DFT results

compound; case; theory; remark; incorporation energy of ½Cl2 into the O vacancy (initial charge 0, final charge +1, Fermi energy at the CBM, negative if exothermic) [eV]; incorporation energy of ½Cl2 into the O vacancy (initial charge +2, final charge +1, Fermi energy at the CBM, negative if exothermic) [eV]
substitutional Cl at the O site in low-density amorphous InGaZnO4 (ρ = 4.75 g/cm³); O site with d(O–Ga) = 1.80 Å and d(O–Zn) = 1.91, 2.10 Å in the defect-free cell; HSE06 (relaxed in HSE06); "a learned potential made the glass; not checked against measurements; one site in one model"; -2.00; -4.10